When NaGaTe2 (C2/c) is calculated with r²SCAN+rVV10, the net magnetic moment is 0.00 μB/atom.
When W8O25 (P-4) is calculated with r2SCAN (remark: the magnetic order is undecided), the net magnetic moment is 0.03 μB/atom.
We ran r2SCAN on BaNiO2 (Cmcm) and found that its net magnetic moment is 0.00 μB/atom.
When Pb5Ta4O15 (P-3c1) is calculated with r2SCAN, the net magnetic moment is 0.00 μB/atom.
When Fe2TaGa (Fm-3m) is calculated with r2SCAN, the net magnetic moment is 0.00 μB/atom.
We ran r²SCAN+rVV10 on NaSr2Nb4Zn12 (R3m) and found that its net magnetic moment is 0.00 μB/atom.
When WOsSi (F-43m) is calculated with r2SCAN, the net magnetic moment is 0.00 μB/atom.
When Na3VSe4 (P2_1/c) is calculated with r²SCAN+rVV10, the net magnetic moment is 0.00 μB/atom.
When Sr4As2Se (I-42d) is calculated with r2SCAN, the net magnetic moment is 0.00 μB/atom.
When Ti7O13 (C2/m) is calculated with r2SCAN (remark: the magnetic order is undecided), the net magnetic moment is 0.00 μB/atom.
We ran r2SCAN on TiPt2Cd (Pmma) (remark: the magnetic order is undecided) and found that its net magnetic moment is 0.00 μB/atom.
We ran r2SCAN on Y2O2(CO3) (yttrium dioxycarbonate) (C2/c) and found that its net magnetic moment is 0.00 μB/atom.
When PbHg10TcSe4S8 (P1) is calculated with r²SCAN+rVV10, the net magnetic moment is 0.12 μB/atom.
We ran r2SCAN on Ag3Ta4O12 (Im-3) (remark: the magnetic order is undecided) and found that its net magnetic moment is 0.05 μB/atom.
We ran r²SCAN+rVV10 on Sn2Ta2O7 (C2/c) and found that its net magnetic moment is 0.00 μB/atom.
We ran r²SCAN+rVV10 on Ba3Sr2Sn4O13 (Cmcm) and found that its net magnetic moment is 0.00 μB/atom.